Pt6Ag2Zn (space group Fmmm), +1.2% biaxial strain in the (001) plane by HSE06 → volume per atom 16 Å3/atom
Li-Rh-Ag compound Li4RhAg3 (space group R-3m, rhombohedral) by PET-MAD-S 1.6 (machine-learned potential) → volume per atom 14 Å3/atom
W4ReMo3Sn4 (space group Amm2), +1.5% biaxial strain in the (100) plane by HSE06 → volume per atom 19 Å3/atom
TiRu2Si (space group Fm-3m), +0.5% uniaxial strain along [110] by optB88-vdW → volume per atom 14 Å3/atom
Co-Cu-Ni compound Co2Cu3Ni3 (space group Pm, monoclinic) by PET-OMat-S (machine-learned potential) → volume per atom 11 Å3/atom
Sr3Cd2SnGe (strontium cadmium tin germanide) (space group C2/m, monoclinic) by r2SCAN → volume per atom 32 Å3/atom
Cu-Zr compound CuZr (space group Pm-3m, cubic) by PBEsol → volume per atom 17 Å3/atom
Fe-Co-Ru compound FeCo2Ru5 (space group Cmmm, orthorhombic) by SevenNet-0 (machine-learned potential) (remark: not the ground state; doubtful: it relaxed to a cell whose proportions differ from the given one's by over 8%) → volume per atom 13 Å3/atom
ZrTiTe4 (zirconium titanium telluride) (space group P2/m, monoclinic), -2% uniaxial strain along [001] by LDA → volume per atom 26 Å3/atom
B19 MoRh by PBEsol → volume per atom 14 Å3/atom
Ag-Cu-In compound AgCu2In5 (space group Cm, monoclinic), -2.4% biaxial strain in the (001) plane by r2SCAN → volume per atom 21 Å3/atom
Mg2MnSe3 (space group Imm2) by LDA → volume per atom 25 Å3/atom